Computed values

Compound & Space group & Method & Elastic stiffness C11 [GPa] & Elastic stiffness C12 [GPa] & Elastic stiffness C13 [GPa] & Elastic stiffness C33 [GPa] & Elastic stiffness C44 [GPa] & Elastic stiffness C66 [GPa] \\
\hline
HfNi$_9$Ge$_2$ & P4/mmm & r²SCAN & 292 & 165 & 168 & 287 & 122 & 113 \\